Computed values

* reduced-density amorphous InGaZnO4 (ρ = 5.24 g cm⁻³), O atom (of a hydroxyl; neighbours Ga at 1.94 Å (which has 4 O), Zn at 2.11 Å (4 O), In at 2.24 Å (6 O); H at 0.974 Å; 0.97 Å from the defect) at interstitial H (charge +1; as a hydroxyl; nearest metals Ga at 2.3 Å, Zn at 2.6 Å, In at 2.6 Å, Zn at 3.1 Å and Zn at 3.4 Å): r2SCAN (remark: such values missed their lab check; a learned potential made the glass; the sign means little, as η is near 1) C_Q(¹⁷O) -5.53 MHz, η (EFG) 0.90
* O atom loss from gaseous IrO2F2 to form IrOF2: ωB97M-V//ωB97X-D3(BJ) (remark: not checked against measurements) BDE(0 K) 2.89 eV
* Ru(0001) with one hcp-bound O atom per four top-layer Ru atoms (2×2 periodicity), O atom (bonded to H and C, and to Ru of the surface; donating an H bond to O) of intact adsorbed tBuOH, 0.99 nm⁻² coverage: r2SCAN+rVV10 bonded O–H distance 0.97 Å, bonded O–C distance 1.48 Å, O–Ru bond length to the surface 2.23 Å, hydrogen-bond distance from the donated H to the O acceptor 2.01 Å, height z (z = 0 at the top heavy atom of the adsorbate-free surface) 1.0 Å
* gas-phase dissociative ionization e⁻ + 1-C6H12 → CH3CH2CH2CHCHCH2⁺ + H + 2 e⁻, parent molecule: 1-hexene: r2SCAN-D4//ωB97X-D3(BJ) thermodynamic threshold energy at 0 K 10.63 eV
* amorphous Al2O3 film surface with an areal OH density of 7.2/nm², reaction [C4H12NSi]* + Mo(PhEt)2 → [C4H12NSi]Mo(PhEt)* + PhEt (Mo(PhEt)2 = bis(ethylbenzene)molybdenum) at a full inhibitor layer of bis(dimethylamino)dimethylsilane (bound by SiMe2(NMe2)2 + H* → SiC4H12N* + C2H7N; 1.8 per nm²), less one molecule per cell,, lateral cell area: 1.11 nm²: HSE06-D3(BJ)//r2SCAN+rVV10 (remark: not checked against measurements; crowded by its periodic images; from a constrained structure, not a true saddle; one patch of a glass that a learned potential made; the slab has a lower form) energy barrier with respect to the adsorbed state 3.34 eV
* amorphous Ga2O3, Ga atom (bonded to 4 O; 3.65 Å from the defect) at an O vacancy holding two H (charge 0; as two H on metals; the missing O was bonded to 4 Ga; nearest metals Ga at 1.8 Å, Ga at 2.1 Å, Ga at 2.2 Å, Ga at 2.3 Å and Ga at 3.2 Å): r2SCAN (remark: not checked against measurements; a learned potential made the glass; with the core hole its sign may differ) Ga 1s binding energy shift without final-state effects, relative to the Ga average in the defect-free film 0.28 eV, defect-induced initial-state shift in the Ga 1s binding energy of the same atom 0.02 eV
* a free-standing (111) film of 5 cation layers cut from cubic P-43m ZrO2, at +3% biaxial strain, bare, held to its symmetry: r2SCAN+rVV10 (remark: not checked against measurements; keeps its phase only while its symmetry is held) surface energy γ (mean of both faces, relative to the equally strained crystal) 1.60 J m-2, ΔE vs. unstrained bulk m-phase (P21/c) 615.8 meV per cation, E − E_min (E_min: lowest energy found for this film) 56 meV per cation, E_vac at the face with positive polarisation charge referenced to E_vac at the face with negative polarisation charge 0.09 eV
* initially adsorbate-free W(110) slab with H added at an areal density of 3.5 nm⁻², recoil ejection of H from the surface, outermost surface H, 3-fold coordinated to W, kicked straight out along the normal, lateral cell area 0.85 nm², 0 K: PBEsol on r2SCAN geometries (remark: the same calculation in r2SCAN missed its lab check on differences between elements' cohesive energies) vertical dissociation energy for removing a neutral hydrogen atom at fixed geometry 3.31 eV
* Ni(CO)* → Ni* + CO* step on aluminum/nickel-terminated NiAl(110): RPBE//rev-vdW-DF2 (remark: this method puts whole depositions too far uphill) ΔE_rxn (species adsorbed separately) 0.55 eV
* acetic acid adsorbed on bare rutile SnO2(110), molecularly adsorbed at 0.78 per nm²: HSE06-D3//r2SCAN+rVV10 (remark: depends on the slab's thickness; at best metastable, as a reacted form is lower in r2SCAN+rVV10) E_ads (negative for stable adsorption) -1.48 eV
* surface reaction pentane-2,4-dionate(a) → CH3CCHC(CH3)O(a) + O(a) over Al/Co-terminated CoAl(110), acac: acetylacetonate: RPBE//rev-vdW-DF2 (remark: not checked against measurements) ΔE_rxn (species adsorbed separately) -0.24 eV
* amorphous SiO2, one Ar atom, at one cell's bottleneck, in a ring of 7 Si and 7 O atoms, centred 2.08 Å from the nearest atom of the undisturbed glass, closest contact Ar to O 2.70 Å, at the transition state: r2SCAN+rVV10 (remark: a learned potential made the glass) Bader atomic charge Q(Ar) -0.01 e, maximum displacement d_max of any glass atom 0.69 Å, deformation energy of the glass 0.49 eV